DFT results

[DFT (r2SCAN)] SnPbNa2Cl6 (R3), uniaxial [0001] strain of -2%: wavenumber of the lowest-lying optical phonon at the Brillouin zone centre (negative if imaginary) = 53.43 1/cm, average electronic part of the relative permittivity = 3.380, directionally averaged long-wavelength refractive index = 1.838, refractive index difference n_e − n_o = -0.016
[DFT (r2SCAN)] Au3Mo (Pmmn) (remark: doubtful): wavenumber of the lowest-lying optical phonon at the Brillouin zone centre (negative if imaginary) = 35.39 1/cm
[PET-OMat-S+D3(BJ) (machine-learned potential)] antimony(III) oxyfluoride (P2_1): wavenumber of the lowest-lying optical phonon at the Brillouin zone centre (negative if imaginary) = 91.76 1/cm
[PET-OMat-S (machine-learned potential)] ordered In0.6Al0.4As0.6Sb0.4 (R3m): wavenumber of the lowest-lying optical phonon at the Brillouin zone centre (negative if imaginary) = 28.03 1/cm
[DFT (PBEsol)] Hg2GeSiAs4 (I-4): wavenumber of the lowest-lying optical phonon at the Brillouin zone centre (negative if imaginary) = 24.20 1/cm
[hybrid DFT (HSE06)] InPdZr6 (Pm-3): wavenumber of the lowest-lying optical phonon at the Brillouin zone centre (negative if imaginary) = 96.30 1/cm
[DFT (r2SCAN)] AgF3 (P6322), on the lattice of CuF3: wavenumber of the lowest-lying optical phonon at the Brillouin zone centre (negative if imaginary) = 72.75 1/cm
[DFT (PBEsol)] NiCo3 (Pm-3m): wavenumber of the lowest-lying optical phonon at the Brillouin zone centre (negative if imaginary) = 183.4 1/cm